First-principles data

[v2-sregTM] YAu2Cd (Fm-3m): density of states N(E) averaged over approximately EF ± 0.2 eV = 0.522 states/eV per atom, mean Fermi velocity ⟨vF⟩ = 7.247 10⁵ m/s
[r²SCAN+SOC] SrZnCu2As2 (P-3m1): density of states N(E) averaged over approximately EF ± 0.2 eV = 0.088 states/eV per atom
[optB88-vdW] Ge5Si2C (Cmm2): density of states N(E) averaged over approximately EF ± 0.2 eV = 0.082 states/eV per atom
[HSE06] Zr3Ga (Pm-3n): density of states N(E) averaged over approximately EF ± 0.2 eV = 0.796 states/eV per atom
[LDA] YIrP2 (I-4m2), on the lattice of YNiP2: density of states N(E) averaged over approximately EF ± 0.2 eV = 0.445 states/eV per atom, mean Fermi velocity ⟨vF⟩ = 4.607 10⁵ m/s
[r²SCAN+D3(BJ)] In2Se (P-3m1), on the lattice of In2Te: density of states N(E) averaged over approximately EF ± 0.2 eV = 0.208 states/eV per atom
[GGA-PBEsol] Nb5Mo3 (P4/mmm), at 6 GPa: density of states N(E) averaged over approximately EF ± 0.2 eV = 0.688 states/eV per atom
[HSE06] Hf2S3Te (P3m1): density of states N(E) averaged over approximately EF ± 0.2 eV = 0.137 states/eV per atom
[HSE12] VFeSb (P6_3/mmc): density of states N(E) averaged over approximately EF ± 0.2 eV = 0.149 states/eV per atom
[r²SCAN] B1 VC, +2.25% shear strain between [110] and [001]: density of states N(E) averaged over approximately EF ± 0.2 eV = 0.542 states/eV per atom, mean Fermi velocity ⟨vF⟩ = 4.852 10⁵ m/s, E_strain = 2.938 meV atom⁻¹, σ_shear = 4.734 GPa
[GGA-PBEsol] La2Al2S (R-3m): density of states N(E) averaged over approximately EF ± 0.2 eV = 0.386 states/eV per atom, Hill-averaged shear modulus GH = 48.25 GPa, Hill-averaged Young's modulus = 118.4 GPa, elastic stiffness coefficient c11 = 153.3 GPa, elastic stiffness coefficient c12 = 44.56 GPa, elastic stiffness coefficient c13 = 46.76 GPa
[LDA] CdPbAs2 (P-4m2): density of states N(E) averaged over approximately EF ± 0.2 eV = 0.172 states/eV per atom, mean Fermi velocity ⟨vF⟩ = 4.336 10⁵ m/s
[r²SCAN+rVV10] VSnSSe3 (Cm), on the lattice of ZrSnSSe3: density of states N(E) averaged over approximately EF ± 0.2 eV = 0.341 states/eV per atom, electron spin polarization in an energy window around EF = 92.72 %, largest single-site spin moment (m_max) = 1.521 Bohr magnetons
[HSE12s] Cu2Zn4AlSi (P-6m2), on the lattice of Pt2Zn4AlSi: density of states N(E) averaged over approximately EF ± 0.2 eV = 0.249 states/eV per atom
[LDA] HgCdSn2Se4 (C2/m): density of states N(E) averaged over approximately EF ± 0.2 eV = 0.141 states/eV per atom
[BEEF-vdW] WGa2 (R-3m): density of states N(E) averaged over approximately EF ± 0.2 eV = 0.693 states/eV per atom